First-principles data

* one scandium atom incorporated on the nickel sublattice of NiSi at 5.0 Å below the Ni/Si-terminated (010) face, shortest axis b, longest axis c: r2SCAN+rVV10 on rescaled rev-vdW-DF2 geometries (remark: the same calculation in rev-vdW-DF2 missed its lab check on pure metals) substitution energy of Sc for Ni relative to solid Sc and ferromagnetic bulk Ni 2.22 eV
* Ni substituting for one N atom 4.8 Å below the N-terminated (101̄1) surface of TaN in the ε phase: rev-vdW-DF2 (remark: this method missed its lab check on pure metals) substitution energy (Ni taken from ferromagnetic solid Ni, N returned to gaseous NH3 minus 3/2 H2) 5.60 eV
* Sc in place of one Ru atom 0.7 Å below the Ru(10-10) surface: r2SCAN+rVV10 on rescaled rev-vdW-DF2 geometries (remark: the same calculation in rev-vdW-DF2 missed its lab check on pure metals) reaction energy ΔE for host + Sc(s) → Sc-substituted host + Ru(s) -1.47 eV, energy of the impurity at this site relative to the same kind of site 4.6 Å deep (negative means more stable here) -1.15 eV
* Pd on one top-plane Si site of the Si-terminated C49-TiSi₂(021) surface, axes labelled so that a < c < b: r2SCAN+rVV10 on rescaled rev-vdW-DF2 geometries (remark: the same calculation in rev-vdW-DF2 missed its lab check on pure metals; the real surface would probably be partly covered by its own adatoms; metastable, as the impurity lies lower away from the site) reaction energy ΔE for host + Pd(s) → Pd-substituted host + Si(s) -0.09 eV, energy of the impurity at this site relative to the same kind of site 5.4 Å deep (negative means more stable here) -0.68 eV
* Ag substituting for one Ni atom 4.0 Å beneath the (111) surface of ferromagnetic Ni: rev-vdW-DF2 (remark: this method missed its lab check on pure metals) substitution energy of Ag for Ni relative to solid Ag and ferromagnetic bulk Ni 1.17 eV
* one molybdenum atom incorporated on the titanium sublattice of Ti₅Si₃ at 1.1 Å below the Si/Ti-terminated (0001) face: rev-vdW-DF2 (remark: this method missed its lab check on pure metals) reaction energy ΔE for host + Mo(s) → Mo-substituted host + Ti(s) 0.34 eV, energy of the impurity at this site relative to the same kind of site 3.8 Å deep (negative means more stable here) 0.10 eV
* Zn_Ta in a-Ir₄₅Ta₅₅, mean value over the sites sampled: r2SCAN (remark: not checked against measurements; a learned potential made the glass; only 2 sites gave a value) substitution energy relative to bulk Zn and bulk Ta 0.37 eV
* one arsenic atom incorporated on the titanium sublattice of TiSi at 3.1 Å below the Si/Ti-terminated (210) face, unit-cell axes b < c < a, As not retained on the lattice site: RPBE on rescaled rev-vdW-DF2 geometries (remark: the same calculation in rev-vdW-DF2 missed its lab check on pure metals) E_subst for As replacing Ti, with μ(As) = E(AsH₃, gas) − (3/2)E(H₂, gas) and μ(Ti) = E(solid Ti) per atom 2.93 eV, energy of the impurity at this site relative to the same kind of site 5.1 Å deep (negative means more stable here) -0.53 eV
* Ir-doped stepped Mo(321) (one dopant atom on the Mo site 4.0 Å below the surface): r2SCAN+rVV10 on rescaled rev-vdW-DF2 geometries (remark: the same calculation in rev-vdW-DF2 missed its lab check on pure metals) reaction energy ΔE for host + Ir(s) → Ir-substituted host + Mo(s) 0.23 eV
* substitutional Rh on one Si site 2.7 Å below the Si-terminated IrSi(011) surface, shortest axis b, longest axis c: rev-vdW-DF2 (remark: this method missed its lab check on pure metals; a whole plane shifted sideways, so it may depend on the slab's size) reaction energy ΔE for host + Rh(s) → Rh-substituted host + Si(s) 3.29 eV